r2SCAN meta-GGA run on Pb₂ZnTe₃ (I4/mmm), under 1 GPa pressure finished: cell length a = 4.498 Å, lattice parameter c = 18.33 Å, mass density = 7.721 g/cm³, mean nearest-neighbor separation = 2.881 Å, minimum first-shell coordination distance d_min of Te = 2.720 Å, first-shell Te bond distance (max.) = 3.181 Å
DFT (PBEsol) run on RbKNb₂O₆ (P4/mmm) finished: calculated smallest direct gap = 1.534 eV
PET-OMAD-S (machine-learned potential) run on Pb₂ZrTiO₆ (P4mm), P4mm configuration, 67% heteroatomic pairs finished: atomic volume = 14 Å^3/atom
DFT (PBEsol) run on ZrNb₂CN₂ (I4/mmm), biaxially strained by +1.5% in the (110) plane finished: cell length a = 3.186 Å, lattice parameter c = 13.52 Å, mass density = 7.676 g/cm³, mean nearest-neighbor separation = 2.202 Å, minimum first-shell coordination distance d_min of N = 2.233 Å, first-shell N bond distance (max.) = 2.304 Å